Relaxed structures from a DFT study of SiH(CH3)3 adsorbed on Mo(110) precovered with 5.3 I per nm²

They can include metastable forms and reference structures, such as a clean host or a free molecule. Learned potentials proposed many of the starting structures, and made any amorphous part.

A slab (C3H10I6Mo64Si), relaxed in rev-vdW-DF2 with the first 32 atoms held:
84
Lattice="10.9074 0 0 -3.6358 10.2836 0 0 0 27.5" pbc="T T F"
Mo 0 0 6
Mo 2.727 0 6
Mo 5.454 0 6
Mo 8.181 0 6
Mo -0.909 2.571 6
Mo 1.818 2.571 6
Mo 4.545 2.571 6
Mo 7.272 2.571 6
Mo -1.818 5.142 6
Mo 0.909 5.142 6
Mo 3.636 5.142 6
Mo 6.363 5.142 6
Mo -2.727 7.713 6
Mo 0 7.713 6
Mo 2.727 7.713 6
Mo 5.454 7.713 6
Mo 0.909 1.285 8.226
Mo 3.636 1.285 8.226
Mo 6.363 1.285 8.226
Mo 9.089 1.285 8.226
Mo 0 3.856 8.226
Mo 2.727 3.856 8.226
Mo 5.454 3.856 8.226
Mo 8.181 3.856 8.226
Mo -0.909 6.427 8.226
Mo 1.818 6.427 8.226
Mo 4.545 6.427 8.226
Mo 7.272 6.427 8.226
Mo -1.818 8.998 8.226
Mo 0.909 8.998 8.226
Mo 3.636 8.998 8.226
Mo 6.363 8.998 8.226
Mo 9.087 5.132 10.444
Mo 0.909 5.152 10.448
Mo 2.713 7.709 10.436
Mo 5.46 0.009 10.458
Mo 8.172 0.009 10.479
Mo 10.897 0.006 10.49
Mo -0.908 2.577 10.472
Mo 1.816 2.555 10.455
Mo 4.538 2.56 10.454
Mo 7.284 2.57 10.465
Mo 3.637 5.14 10.465
Mo 6.361 5.14 10.47
Mo -2.724 7.727 10.453
Mo 0.001 7.713 10.472
Mo 5.467 7.722 10.452
Mo -0.92 10.277 10.462
Mo 8.228 3.822 12.645
Mo -0.048 3.903 12.615
Mo 2.784 3.865 12.598
Mo 5.505 3.866 12.617
Mo -0.874 6.387 12.605
Mo 1.79 6.443 12.642
Mo 4.505 6.428 12.592
Mo 7.207 6.447 12.626
Mo 0.957 8.956 12.607
Mo 3.588 9.01 12.605
Mo 1.011 1.241 12.657
Mo 6.355 1.274 12.655
Mo 9.014 1.32 12.707
Mo 3.589 1.359 12.655
Mo 6.435 8.91 12.66
Mo -1.896 9.049 12.67
I -0.538 8.017 14.922
I 4.974 9.632 14.947
I -0.037 2.407 14.985
I 7.053 4.837 14.962
I 3.071 5.509 14.956
I 4.928 1.37 15.113
H -2.87 9.421 16.737
H -1.962 6.381 17.338
H 6.022 7.25 17.289
C -3.239 9.417 17.775
H 6.869 10.171 17.848
C 8.463 6.478 18.323
Si 7.047 7.716 18.285
H -2.413 9.742 18.427
H 8.11 5.479 18.622
H -1.674 6.792 19.044
C 6.231 7.808 19.977
H 5.382 8.508 19.972
H 5.853 6.824 20.291
H 6.946 8.152 20.74

A slab (C3H10I6Mo64Si), relaxed in rev-vdW-DF2 with the first 32 atoms held:
84
Lattice="10.9074 0 0 -3.6358 10.2836 0 0 0 27.5" pbc="T T F"
Mo 0 0 6
Mo 2.727 0 6
Mo 5.454 0 6
Mo 8.181 0 6
Mo -0.909 2.571 6
Mo 1.818 2.571 6
Mo 4.545 2.571 6
Mo 7.272 2.571 6
Mo -1.818 5.142 6
Mo 0.909 5.142 6
Mo 3.636 5.142 6
Mo 6.363 5.142 6
Mo -2.727 7.713 6
Mo 0 7.713 6
Mo 2.727 7.713 6
Mo 5.454 7.713 6
Mo 0.909 1.285 8.226
Mo 3.636 1.285 8.226
Mo 6.363 1.285 8.226
Mo 9.089 1.285 8.226
Mo 0 3.856 8.226
Mo 2.727 3.856 8.226
Mo 5.454 3.856 8.226
Mo 8.181 3.856 8.226
Mo -0.909 6.427 8.226
Mo 1.818 6.427 8.226
Mo 4.545 6.427 8.226
Mo 7.272 6.427 8.226
Mo -1.818 8.998 8.226
Mo 0.909 8.998 8.226
Mo 3.636 8.998 8.226
Mo 6.363 8.998 8.226
Mo 9.087 5.132 10.444
Mo 0.909 5.152 10.448
Mo 2.713 7.709 10.436
Mo 5.46 0.009 10.458
Mo 8.172 0.009 10.479
Mo 10.897 0.006 10.49
Mo -0.908 2.577 10.472
Mo 1.816 2.555 10.455
Mo 4.538 2.56 10.454
Mo 7.284 2.57 10.465
Mo 3.637 5.14 10.465
Mo 6.361 5.14 10.471
Mo -2.724 7.727 10.453
Mo 0.001 7.713 10.472
Mo 5.467 7.722 10.451
Mo -0.92 10.277 10.462
Mo 8.228 3.822 12.645
Mo -0.048 3.904 12.615
Mo 2.784 3.866 12.598
Mo 5.505 3.867 12.617
Mo -0.874 6.387 12.605
Mo 1.79 6.444 12.642
Mo 4.505 6.428 12.592
Mo 7.207 6.448 12.626
Mo 0.957 8.956 12.607
Mo 3.588 9.01 12.605
Mo 1.011 1.241 12.657
Mo 6.355 1.274 12.656
Mo 9.014 1.32 12.707
Mo 3.589 1.359 12.655
Mo 6.435 8.91 12.66
Mo -1.896 9.049 12.67
I -0.539 8.016 14.923
I 4.973 9.635 14.946
I -0.035 2.408 14.985
I 7.053 4.838 14.963
I 3.071 5.51 14.956
I 4.928 1.37 15.113
H -2.864 9.431 16.734
H 6.009 7.278 17.282
H -1.982 6.389 17.357
C -3.239 9.435 17.769
H 6.875 10.196 17.835
C 8.436 6.493 18.337
Si 7.03 7.741 18.283
H -2.414 9.755 18.425
H 8.074 5.497 18.636
H -1.704 6.804 19.064
C 6.201 7.849 19.967
H 5.358 8.555 19.951
H 5.812 6.87 20.285
H 6.912 8.193 20.734

A slab (C3H10I6Mo64Si), relaxed in rev-vdW-DF2 with the first 32 atoms held:
84
Lattice="10.9074 0 0 -3.6358 10.2836 0 0 0 27.5" pbc="T T F"
Mo 0 0 6
Mo 2.727 0 6
Mo 5.454 0 6
Mo 8.181 0 6
Mo -0.909 2.571 6
Mo 1.818 2.571 6
Mo 4.545 2.571 6
Mo 7.272 2.571 6
Mo -1.818 5.142 6
Mo 0.909 5.142 6
Mo 3.636 5.142 6
Mo 6.363 5.142 6
Mo -2.727 7.713 6
Mo 0 7.713 6
Mo 2.727 7.713 6
Mo 5.454 7.713 6
Mo 0.909 1.285 8.226
Mo 3.636 1.285 8.226
Mo 6.363 1.285 8.226
Mo 9.089 1.285 8.226
Mo 0 3.856 8.226
Mo 2.727 3.856 8.226
Mo 5.454 3.856 8.226
Mo 8.181 3.856 8.226
Mo -0.909 6.427 8.226
Mo 1.818 6.427 8.226
Mo 4.545 6.427 8.226
Mo 7.272 6.427 8.226
Mo -1.818 8.998 8.226
Mo 0.909 8.998 8.226
Mo 3.636 8.998 8.226
Mo 6.363 8.998 8.226
Mo 2.728 0.013 10.446
Mo 4.544 2.558 10.447
Mo -1.82 5.157 10.439
Mo 5.457 7.698 10.44
Mo 8.193 0.011 10.457
Mo 10.903 0.002 10.467
Mo 1.833 2.577 10.452
Mo 7.274 2.57 10.466
Mo 9.987 2.561 10.456
Mo 0.908 5.138 10.454
Mo 3.632 5.137 10.478
Mo 6.358 5.138 10.484
Mo -2.721 7.718 10.48
Mo 0.004 7.716 10.476
Mo 2.727 7.717 10.451
Mo 1.802 10.278 10.451
Mo 6.348 1.324 12.549
Mo 0.919 1.249 12.551
Mo 2.805 3.809 12.594
Mo 8.232 3.836 12.585
Mo -0.021 3.892 12.613
Mo -0.892 6.386 12.596
Mo 4.524 6.472 12.591
Mo 0.838 9.039 12.587
Mo 3.659 8.964 12.611
Mo 6.314 9.021 12.589
Mo 3.632 1.283 12.689
Mo 9.088 1.287 12.74
Mo 5.447 3.893 12.692
Mo 1.818 6.43 12.711
Mo 7.272 6.428 12.715
Mo -1.81 8.958 12.676
I 10.646 0.215 14.935
H 4.54 1.139 14.937
I 7.521 2.375 14.93
H 2.815 1.763 14.958
I 1.446 4.517 14.953
I 5.496 5.63 15.023
I -1.837 7.25 15.04
I 2.2 8.349 14.953
H 3.188 0.089 15.506
C 3.563 1.122 15.472
H 4.328 3.199 17.127
Si 3.828 1.79 17.22
H 6.064 0.729 17.57
H 1.429 2.366 17.618
C 5.1 0.726 18.102
C 2.186 1.756 18.133
H 1.801 0.726 18.198
H 1.121 9.965 18.169
H 5.278 1.089 19.125
H 2.293 2.142 19.158

A slab (C3H10I6Mo64Si), relaxed in rev-vdW-DF2 with the first 32 atoms held:
84
Lattice="10.9074 0 0 -3.6358 10.2836 0 0 0 27.5" pbc="T T F"
Mo 0 0 6
Mo 2.727 0 6
Mo 5.454 0 6
Mo 8.181 0 6
Mo -0.909 2.571 6
Mo 1.818 2.571 6
Mo 4.545 2.571 6
Mo 7.272 2.571 6
Mo -1.818 5.142 6
Mo 0.909 5.142 6
Mo 3.636 5.142 6
Mo 6.363 5.142 6
Mo -2.727 7.713 6
Mo 0 7.713 6
Mo 2.727 7.713 6
Mo 5.454 7.713 6
Mo 0.909 1.285 8.226
Mo 3.636 1.285 8.226
Mo 6.363 1.285 8.226
Mo 9.089 1.285 8.226
Mo 0 3.856 8.226
Mo 2.727 3.856 8.226
Mo 5.454 3.856 8.226
Mo 8.181 3.856 8.226
Mo -0.909 6.427 8.226
Mo 1.818 6.427 8.226
Mo 4.545 6.427 8.226
Mo 7.272 6.427 8.226
Mo -1.818 8.998 8.226
Mo 0.909 8.998 8.226
Mo 3.636 8.998 8.226
Mo 6.363 8.998 8.226
Mo 9.087 5.134 10.448
Mo 0.908 5.153 10.442
Mo 2.715 7.71 10.44
Mo 5.46 0.006 10.45
Mo 8.173 0.005 10.475
Mo 10.894 0.009 10.489
Mo 1.814 2.556 10.451
Mo 4.543 2.567 10.467
Mo 7.274 2.569 10.482
Mo 9.995 2.579 10.47
Mo 3.64 5.138 10.473
Mo 6.364 5.144 10.469
Mo -2.725 7.728 10.453
Mo 0.001 7.712 10.47
Mo 5.465 7.722 10.452
Mo -0.924 10.275 10.451
Mo 3.589 1.34 12.625
Mo 6.383 1.259 12.646
Mo 8.221 3.837 12.639
Mo -0.041 3.903 12.612
Mo 2.742 3.885 12.588
Mo -0.862 6.395 12.605
Mo 1.791 6.447 12.641
Mo 4.521 6.407 12.594
Mo 7.201 6.456 12.626
Mo 0.952 8.963 12.605
Mo 3.577 9.017 12.607
Mo 1.012 1.247 12.654
Mo 9.031 1.331 12.718
Mo 5.485 3.837 12.686
Mo 6.432 8.915 12.657
Mo -1.896 9.053 12.661
I -0.533 8.084 14.929
I 4.971 9.642 14.948
I 4.969 1.806 15.021
I -0.062 2.399 14.975
I 7.226 4.959 15.003
I 3.065 5.533 14.957
H 6.729 7.598 16.862
H 3.565 7.757 17.315
H 5.036 4.958 17.488
C 6.845 7.713 17.951
H 7.776 7.204 18.245
H 6.972 8.787 18.16
C 3.782 7.896 18.386
C 5.202 5.162 18.558
H 3.852 8.978 18.576
H 6.11 4.62 18.864
Si 5.367 7.009 18.88
H 2.921 7.511 18.954
H 4.354 4.737 19.115
H 5.588 7.216 20.349

A slab (C3H10I6Mo64Si), relaxed in rev-vdW-DF2 with the first 32 atoms held:
84
Lattice="10.9074 0 0 -3.6358 10.2836 0 0 0 27.5" pbc="T T F"
Mo 0 0 6
Mo 2.727 0 6
Mo 5.454 0 6
Mo 8.181 0 6
Mo -0.909 2.571 6
Mo 1.818 2.571 6
Mo 4.545 2.571 6
Mo 7.272 2.571 6
Mo -1.818 5.142 6
Mo 0.909 5.142 6
Mo 3.636 5.142 6
Mo 6.363 5.142 6
Mo -2.727 7.713 6
Mo 0 7.713 6
Mo 2.727 7.713 6
Mo 5.454 7.713 6
Mo 0.909 1.285 8.226
Mo 3.636 1.285 8.226
Mo 6.363 1.285 8.226
Mo 9.089 1.285 8.226
Mo 0 3.856 8.226
Mo 2.727 3.856 8.226
Mo 5.454 3.856 8.226
Mo 8.181 3.856 8.226
Mo -0.909 6.427 8.226
Mo 1.818 6.427 8.226
Mo 4.545 6.427 8.226
Mo 7.272 6.427 8.226
Mo -1.818 8.998 8.226
Mo 0.909 8.998 8.226
Mo 3.636 8.998 8.226
Mo 6.363 8.998 8.226
Mo 5.463 0.004 10.446
Mo 1.813 2.557 10.446
Mo 7.275 2.553 10.447
Mo 6.367 5.156 10.448
Mo 2.717 7.708 10.443
Mo 8.18 0 10.476
Mo 10.901 0 10.482
Mo -0.912 2.577 10.469
Mo 4.543 2.57 10.465
Mo -1.811 5.14 10.473
Mo 3.638 5.141 10.466
Mo 0.905 5.159 10.45
Mo -2.72 7.709 10.486
Mo 0.002 7.717 10.471
Mo 5.464 7.72 10.456
Mo -0.92 10.275 10.454
Mo 6.406 1.265 12.64
Mo 3.612 1.351 12.611
Mo 5.468 3.816 12.601
Mo 8.183 3.847 12.61
Mo 0.001 3.853 12.618
Mo 2.715 3.9 12.599
Mo 4.573 6.36 12.62
Mo 1.764 6.452 12.635
Mo 0.967 8.973 12.612
Mo 3.572 9.016 12.604
Mo 1.015 1.25 12.651
Mo 9.047 1.345 12.695
Mo -0.867 6.366 12.702
Mo 7.163 6.465 12.657
Mo 6.436 8.933 12.666
Mo -1.894 9.066 12.663
I 5.096 2.136 14.956
I 0.036 2.356 15.008
I 8.29 5.366 14.962
I 3.058 5.593 14.953
I -0.429 8.459 14.985
I 4.954 9.666 14.95
H 7.054 7.902 16.774
H 5.62 5.095 16.975
H 3.907 7.716 17.38
C 7.208 7.864 17.864
H 8.197 7.417 18.049
C 5.807 5.109 18.06
H 6.761 4.59 18.242
H 7.235 8.9 18.235
C 4.174 7.694 18.448
H 5.01 4.526 18.547
Si 5.847 6.876 18.71
H 4.172 8.732 18.815
H 3.378 7.149 18.979
H 6.133 6.837 20.182
